Simulation summary

Formula & Symmetry & System & Method & Result & experimental value \\
\hline
CrB-type VB & - & - & SCAN+rVV10 & calculated bandgap 0.00 eV & band gap 0 eV (metallic, no gap) \\
YZr$_2$Pt$_9$ & #123 & neutral Pt-site vacancy (V$_\text{Pt}$) (site 3 of 4), 24-atom cell, μ$_i$ = μ$_i$(pure element) & GGA-PBEsol & ΔE$_f$ 2.50 eV & - \\
Mg$_5$Zn & #47 & Ag incorporated on the Zn sublattice (Ag$_\text{Zn}$), 1 in every 12 substituted & HSE12s & electronic DOS in a window of about ±0.4 eV centered on the Fermi energy 0.351 states/eV per atom & - \\
Ga$_6$P$_5$As & #5 & - & GGA-PBEsol & polycrystalline transverse sound velocity 3.427 km/s; Debye temperature from elastic constants 413.4 K & - \\